* LaMgSi2 (Cmcm): r2SCAN atomic volume 21.6 A^3/atom
* RhPt3O5 (P1, triclinic): r2SCAN (remark: the magnetic order is undecided) largest atomic magnetic moment 0.55 μB, net magnetization 0.06 T, abs(P(E_F)) 33 %, energy of the lowest non-ferromagnetic order relative to the ferromagnetic state -5 meV per magnetic atom
* BiSrNaO4(100) slab (P4_122, tetragonal): r2SCAN (remark: may be polar) surface energy 0.67 J/m^2
* ZnZrO3 (Pc): r2SCAN theoretical band gap 1.78 eV
* CoLaB4(211) slab (Pbam, orthorhombic): r2SCAN surface energy 1.64 J/m^2
* Co6NiGe (Fm-3m): r2SCAN ΔH_f 0.05 eV per atom
* Cr4SeS5 (P1, triclinic): HSE06 theoretical band gap 1.29 eV
* RuAu2O5 (C2/m, monoclinic): r2SCAN magnetic moment per atom 0.00 μ_B/atom
* MoLi3N3 (Cc, monoclinic): r2SCANh theoretical direct gap E_g^dir 3.45 eV, theoretical density 3.25 g/cc, decomposition energy (negative if stable) 81 meV atom⁻¹
* ScNi4Al3 (R-3m), (01-18) surface, no spin: r2SCAN work function 4.35 eV
* Rh4Fe3Sc (Im-3m, cubic): r2SCAN compression modulus 193 GPa
* Zn2ZrS4 (Pnnm): r2SCAN+rVV10 ΔH_f -1.26 eV per atom